Calculated properties

Calculations on Hf3TiO2N4 (space group Ibca) with DFT-r2SCAN yield a formation energy from the elements of -2.3 eV/atom. With DFT-r2SCAN, we obtain for BeZn2Si3As6 (space group C2) a formation energy from the elements of -0.3 eV/atom. With HSE06+D3, we obtain for AuAlTe2 (space group I-42d) a formation energy from the elements of -0.3 eV/atom. With DFT-r2SCAN, we obtain for K16Mo7O29 (space group Pm) a formation energy from the elements of -2.2 eV/atom. With r2SCANh, we obtain for Cu16InB15Se16S16 (space group P1) a formation energy from the elements of -0.3 eV/atom. Calculations on Mn2CoAl (space group F-43m) with DFT-r2SCAN yield a formation energy from the elements of -0.3 eV/atom. With DFT-r2SCAN, we obtain for AcPtPb (space group P-62m) a formation energy from the elements of -1.0 eV/atom. With r2SCAN+D4, we obtain for ordered Ge0.5Si0.5Se2 (space group P2_1) a formation energy from the elements of -0.4 eV/atom. With DFT-r2SCAN, we obtain for La5Ti2O12 (space group C2/m) a formation energy from the elements of -3.5 eV/atom. With DFT-r2SCAN, we obtain for Na2La2Cu(BO3)3 (space group Amm2) a formation energy from the elements of -2.7 eV/atom. With r2SCAN+D4, we obtain for ScGeH3CO3 (space group R-3) a formation energy from the elements of -1.6 eV/atom. Calculations on orthorhombic germanium monosulfide (space group Pnma) with DFT-r2SCAN yield a formation energy from the elements of -0.2 eV/atom. In experiments on it, the formation enthalpy is -69 kJ/mol (298 K). Calculations on Na5Mo2O8(OH)·H2O (space group P21/m) with DFT-HSE06 yield a formation energy from the elements of -1.8 eV/atom. With DFT-r2SCAN, we obtain for ZrZnAs2 (space group Pmmn) a formation energy from the elements of -0.7 eV/atom. Calculations on Ba16SrV7I48 (space group P-1) with r2SCAN+U+rVV10 yield a formation energy from the elements of -1.7 eV/atom. With r2SCAN+rVV10, we obtain for K2Pt2Zn3C6 (space group P-3m1) a formation energy from the elements of -0.1 eV/atom. With DFT-r2SCAN, we obtain for YCuSeS (space group P3m1) a formation energy from the elements of -1.5 eV/atom. With HSE06+D3, we obtain for BiHgF8 (space group P-1) a formation energy from the elements of -1.5 eV/atom. Calculations on Hf3OTe2 (space group Immm) (NSP calculation) with r2SCAN+rVV10 yield a formation energy from the elements of -1.1 eV/atom. Calculations on samarium(III) telluride (space group Pnma) with DFT-r2SCAN yield a formation energy from the elements of -1.7 eV/atom. Calculations on MgPtCl4 (space group Cmmm) with DFT-r2SCAN yield a formation energy from the elements of -1.2 eV/atom. With DFT-r2SCAN, we obtain for Hf6Ag2Hg4N3 (space group C2/m) a formation energy from the elements of -0.8 eV/atom. Calculations on Zr4GeN2 (space group Cmcm) with DFT-r2SCAN yield a formation energy from the elements of -1.4 eV/atom. With DFT-r2SCAN, we obtain for Cs2La6Ge5Se7 (space group P1) a formation energy from the elements of -1.5 eV/atom. With HSEsol, we obtain for Zn3BeTe4 (space group P-43m) a formation energy from the elements of -0.5 eV/atom. With DFT-r2SCAN, we obtain for Li2HgGeO4 (space group Pmn2_1) a formation energy from the elements of -1.7 eV/atom. Calculations on CuAlI4 (space group P-42c) with DFT-HSE06 yield a formation energy from the elements of -0.7 eV/atom. With DFT-r2SCAN, we obtain for AlSiCN (space group Pmn2_1) a formation energy from the elements of -0.9 eV/atom. Calculations on Li2NiZnSb2 (space group Pna2_1) with DFT-r2SCAN yield a formation energy from the elements of -0.4 eV/atom. With r2SCAN+rVV10, we obtain for Pb2MgSe3 (space group P-3m1) a formation energy from the elements of -0.9 eV/atom. With DFT-r2SCAN, we obtain for calcium orthovanadate (space group Fddd) a formation energy from the elements of -3.1 eV/atom. Experiment gives Ca3V2O8 (R3c) a formation enthalpy of -3777.9 kJ/mol (298 K). Calculations on Cu6PtO8 (space group C2/m) with DFT-r2SCAN yield a formation energy from the elements of -0.7 eV/atom.